{"formula": "amorphous SiO2 surface bearing 4.1 OH groups per nm²", "case": "reaction OH* + ethanedithiol → C2H5S2* + H2O (ethanedithiol = 1,2-ethanedithiol), simulation cell cross-section 1.45 nm²", "xc": "r2SCAN+rVV10", "remark": "one patch of a glass that a learned potential made; the slab has a lower form", "Si–S bond length of the newly formed bond in the product [Å]": 2.11}
{"formula": "beta-Si3N4 (0001) with 6.0 OH and 6.0 NH groups per nm²", "case": "reaction OH* + BuSH → SBu* + H2O (BuSH = butanethiol), simulation cell cross-section 1.50 nm²", "xc": "r2SCAN+rVV10", "remark": "the slab has a lower form", "Si–S bond length of the newly formed bond in the product [Å]": 2.14}